gas-phase reaction Cu(hfac)2(NHMe2) → Cu(hfac)2 + HNMe2, hfac: hexafluoroacetylacetonato | PBE0-D3(BJ) | Cu-N distance to the leaving ligand in the reactant: 2.018 Å | total Wiberg-Mayer bond order to the leaving ligand: 0.31 | relaxed force constant of the bond that breaks: 121 N/m | Bader charge on the leaving ligand in the reactant: 0.20 e | electronic dissociation energy to unrelaxed fragments: 167 kJ/mol